DFT results

cubic V2WOs [Fm-3m] was studied in DFT-PBEsol, where its electrical resistivity at 300 K equals 15.3 μΩ-cm.
trigonal KSrAu2Sb2 [P-3m1] was studied in DFT-PBEsol, where its electrical resistivity at 300 K equals 20.4 μΩ-cm.
Within DFT-PBEsol, trigonal LaAlSi2 [P-3m1] is found to have an electrical resistivity at 300 K of 26.0 μΩ-cm.
Within DFT-r2SCAN, cubic PtHg4 [Im-3m] is found to have an electrical resistivity at 300 K of 20.7 μΩ-cm.
tetragonal Li4Pt4BeB [P4/m] was studied in DFT-r2SCAN (remark: relaxed again into space group P4/m), where its electrical resistivity at 300 K equals 9.7 μΩ-cm.
Within DFT-PBEsol, tetragonal CsMg4SnSb2 [P4/mmm] is found to have an electrical resistivity at 300 K of 88.5 μΩ-cm.
Within DFT-PBEsol, C15 LaPt2 [Fd-3m] is found to have an electrical resistivity at 300 K of 29.2 μΩ-cm.
tetragonal YbRh2P2 [I4/mmm] was studied in DFT-PBEsol, where its electrical resistivity at 300 K equals 19.5 μΩ-cm.
Within DFT-r2SCAN, orthorhombic LaCu4Ga [Cmmm] is found to have an electrical resistivity at 300 K of 19.7 μΩ-cm.
Within DFT-PBEsol, orthorhombic LiLaSnSi [Cmcm] is found to have an electrical resistivity at 300 K of 25.0 μΩ-cm.
tetragonal TiNb2B2 [P4/mbm] was studied in DFT-PBEsol, where its electrical resistivity at 300 K equals 19.6 μΩ-cm.
Within DFT-r2SCAN, tetragonal Th4PdAg [I422] is found to have an electrical resistivity at 300 K of 63.3 μΩ-cm.